First-principles data

Crystal & Symmetry & Case & Theory & Remark & Theoretical band gap [eV] \\
\hline
C4H10Cl2N10Zn & C2/c & +2.4% biaxial strain in the (001) plane & ωB97X & - & 10.50 \\
Ca2FeN2 & C2/m & - & hybrid DFT (HSE06) & not the ground state; doubtful & 0.50 \\
HfIrNi & Cmcm, orthorhombic & - & PBEsol+DMFT & - & 0.00 \\
Ti2VW3 & P4/mmm, tetragonal & - & hybrid DFT (HSE06) & - & 0.00 \\